Calculated properties

At the DFT (r2SCAN) level, ZrFe<sub>2</sub>BC in Cmcm shows a net moment of 0.00 μB/atom.
At the DFT (r2SCAN) level, ZrNbMn<sub>2</sub> in I4/mmm shows a nearest neighbours (Nb–Mn) of 2.88 Å and a nearest neighbours (Zr–Mn) of 2.88 Å.
According to DFT (r2SCAN), iron thioaluminate in I-42m has a gap slope with pressure of -5.8 meV/GPa, a computed gap slope with log volume of 0.28 eV, a computed least direct gap slope with log volume of 0.31 eV, a log moment slope with log volume of 0.06 and a hydrostatic bulk modulus of 49.1 GPa.
At the DFT (r2SCAN) level, Zr<sub>2</sub>TiZnN in P4/mmm shows a plasma frequency of 3.01 eV, a rms Fermi velocity of 3.80 ×10⁵ m/s, a resistivity times mean free path of 21.7 ×10⁻¹⁶ Ω m², a lowest plasma frequency of 3.00 eV, a highest plasma frequency of 3.02 eV and a resistivity times mean free path along best axis of 20.7 ×10⁻¹⁶ Ω m².
At the r²SCAN+rVV10 level, Sr6SeS5 in C2/m shows a gap slope with pressure of -38.9 meV/GPa, a computed gap slope with log volume of 2.06 eV, a computed least direct gap slope with log volume of 1.62 eV and a hydrostatic bulk modulus of 52.9 GPa.
At the r²SCAN+rVV10 level, C12H16Br2 in P21/c shows a distance to the next valence band of 0.00 eV.
At the DFT (r2SCAN) level, EuHfO<sub>3</sub>Cl in C2/m shows a hole mass (along b) of 3.3 m_e, a hole mass (at 19° from the normal to the ab plane) of 4.4 m_e and a hole mass (at 19° from a) of 11 m_e.
According to r²SCAN+rVV10 shifted to the HSE06 gap, CsCeTeCl<sub>2</sub> in Cmcm has a computed onset above band gap of 1.15 eV, an onset of direct absorption at 10 per μm of 3.70 eV, a direct absorption at 589 nm of 0.053 per μm and an efficiency of an ideal solar cell 0.5 μm thick by direct absorption of 3.7 %.
At the DFT (r2SCAN) level, orthorhombic triiron boride in Pnma shows an electrons per atom (filled shells, Fe 3d) of 6.7, a band centre from the Fermi level (filled shells, Fe 3d) of -2.89 eV, an electrons per atom (filled shells, B 2p) of 2.9 and a band centre from the Fermi level (filled shells, B 2p) of -4.56 eV.
At the r²SCAN+U level, Cu<sub>2</sub>Fe<sub>3</sub>Nb(PO<sub>4</sub>)<sub>6</sub> in P1 shows an electrons per atom (filled shells, P 3p) of 1.0, a band centre from the valence band top (filled shells, P 3p) of -5.28 eV, an electrons per atom (filled shells, O 2p) of 5.1 and a band centre from the valence band top (filled shells, O 2p) of -3.09 eV.
According to DFT (r2SCAN), Ta<sub>3</sub>V<sub>2</sub>W<sub>4</sub> in P-3m1 has a states at the Fermi level of 0.88 per eV per atom.
At the DFT (r2SCAN) level, Sr2Rh5Sn4 in Fmmm shows a mean Bader charge (Sr) of 1.43 e, a mean Bader charge (Rh) of -0.83 e and a mean Bader charge (Sn) of 0.32 e.
According to r²SCAN+rVV10, ordered Cs<sub>1.5</sub>Na<sub>0.5</sub>ThSe<sub>3</sub> in C2/m has a nearest neighbours (Th–Se) of 2.92 Å, a nearest neighbours (Na–Se) of 3.08 Å and a nearest neighbours (Cs–Se) of 3.52 Å.
At the DFT (r2SCAN) level, TiPSe in Immm shows an energy of formation of -1.05 eV/atom.
At the r²SCAN shifted to the HSE06 gap level, Gd(OH)S in P2<sub>1</sub>/m shows a refractive index at long wavelengths of 2.13, an electronic permittivity of 4.56, a refractive index at 589 nm of 2.21, a birefringence at long wavelengths of 0.185, a birefringence at 589 nm of 0.220 and a Abbe number of 21.
According to r²SCAN+rVV10, neptunium pentafluoride in I4/m has a largest spin moment within a sphere of 1.74 μB.
According to DFT (r2SCAN), ScMnSb<sub>2</sub> in P4/nmm has a quadrupole coupling size (Mn) of 3.27 MHz and a highest NQR line (Mn) of 0.982 MHz.
At the r²SCAN+rVV10 level, RbScGeS4 in P21/m shows a hole mass (along b) of 0.44 m_e, a hole mass (at 2° from the normal to the bc plane) of 23 m_e and a hole mass (at 2° from c) of 41 m_e.
According to DFT (r2SCAN), Sc<sub>3</sub>Ag in Immm has a net moment of 0.00 μB/atom.
According to r²SCAN+rVV10, C<sub>13</sub>H<sub>16</sub>N<sub>2</sub>O<sub>4</sub> in P2<sub>1</sub> has an electrons per atom (filled shells, C 2p) of 2.7, a band centre from the valence band top (filled shells, C 2p) of -5.52 eV, an electrons per atom (filled shells, H 1s) of 0.7, a band centre from the valence band top (filled shells, H 1s) of -5.81 eV, an electrons per atom (filled shells, O 2p) of 4.7 and a band centre from the valence band top (filled shells, O 2p) of -3.72 eV.
According to DFT (r2SCAN), Ca4ErO(BO3)3 in Cm, monoclinic (remark: 4f levels left out) has an energy above hull of 6 meV/atom and a density of 3.91 g/cm³.
At the r²SCAN+rVV10 level, KAsSe<sub>2</sub> in Cc shows an elastic constant (C11) of 26.9 GPa, an elastic constant (C12) of 10.0 GPa, an elastic constant (C13) of 7.3 GPa, an elastic constant (C22) of 22.1 GPa, an elastic constant (C23) of 4.9 GPa and an elastic constant (C33) of 46.4 GPa.
According to DFT (r2SCAN), La<sub>2</sub>AgZn<sub>2</sub> in P4/mbm has a resistivity times mean free path along worst axis of 21.2 ×10⁻¹⁶ Ω m².
According to DFT (r2SCAN), Sc<sub>7</sub>Ag<sub>2</sub>Te<sub>2</sub> in Imm2 has a magnetisation of 0.11 T and a spin polarisation at Fermi level of 16 %.
According to hybrid DFT (HSE06), Y<sub>6</sub>CoS<sub>4</sub> in Cmcm has a computed band gap of 0.00 eV.
According to DFT (r2SCAN), LaYNi<sub>2</sub>B<sub>2</sub>N<sub>2</sub> in P4mm has a reflectance (450 nm) of 32 %, a reflectance (550 nm) of 35 %, a reflectance (633 nm) of 34 % and a reflectance (650 nm) of 33 %.
According to DFT (r2SCAN), K2Mg(SeO4)2·6H2O in P21/c has a mean electron mass of 0.65 m_e.
At the DFT (r2SCAN) level, CsNa<sub>2</sub>BO<sub>3</sub> in Pmmn shows an elastic constant (C11) of 138 GPa, an elastic constant (C12) of 22.3 GPa, an elastic constant (C13) of 17.4 GPa, an elastic constant (C22) of 93.8 GPa, an elastic constant (C23) of 31.6 GPa and an elastic constant (C33) of 113 GPa.
According to r²SCAN+U, FrFe(SO4)2 in P-3 has a nearest neighbours (S–O) of 1.45 Å, a nearest neighbours (Fe–O) of 2.01 Å and a nearest neighbours (Fr–O) of 3.17 Å.
According to DFT (r2SCAN), Ir-193 Moessbauer spectrometry of Y<sub>6</sub>Ir<sub>2</sub>In in Immm has a mean isomer shift against Ir metal of 2.28 mm/s.
At the DFT (r2SCAN) level, Zr2Ta3Ir in P63/mmc shows a plasma frequency of 3.27 eV, a rms Fermi velocity of 3.61 ×10⁵ m/s, a resistivity times mean free path of 18.1 ×10⁻¹⁶ Ω m², a lowest plasma frequency of 3.16 eV, a highest plasma frequency of 3.48 eV and a resistivity times mean free path along best axis of 15.8 ×10⁻¹⁶ Ω m².
At the DFT (r2SCAN) level, Yb<sub>3</sub>Pd<sub>4</sub> in R-3 shows a plasma frequency of 2.62 eV, a rms Fermi velocity of 1.36 ×10⁵ m/s, a resistivity times mean free path of 22.7 ×10⁻¹⁶ Ω m², a lowest plasma frequency of 2.47 eV, a highest plasma frequency of 2.69 eV and a resistivity times mean free path along best axis of 22.2 ×10⁻¹⁶ Ω m².